Simulation summary

InAlPAs (Pmm2, No. 25), -1% biaxial strain parallel to (001) by DFT-PBEsol -> bulk modulus B_0 73 GPa
CuAg3I4 (P-43m) by GFN1-xTB (tight binding) -> bulk modulus B_0 45 GPa
β-HGaO2 (Pmn21, No. 31) by PET-OMAD-S (machine-learned potential) -> bulk modulus B_0 154 GPa
NbRuSi (F-43m, No. 216) by MACE-MPA-0 (machine-learned potential) -> bulk modulus B_0 242 GPa
FeSi-type ruthenium monosilicide (P213, No. 198) by DFT-PBEsol -> bulk modulus B_0 231 GPa
α-magnesium by PET-OMAD-S (machine-learned potential) -> bulk modulus B_0 36 GPa; vs experiment: bulk modulus = 34 GPa (polycrystal, 298 K, approximate)
Ba2AsCl (R-3m) by DFT-PBEsol -> bulk modulus B_0 28 GPa
rock-salt RbCl (Fm-3m) by DFT-PBE -> bulk modulus B_0 14 GPa; vs experiment: bulk modulus = 15.6 GPa (rocksalt, 293 K)